* C-type scandium sesquioxide, Ar interstitial (Ar_i): DD-RSH-CAM (remark: the carriers may be the host's own; a lower state may be missing; the guest may have taken a host atom's site; the host's gap may be too wide; this method missed its lab check) ε(2+/0) − Ev 2.27 eV, Ec − ε(2+/0) 5.01 eV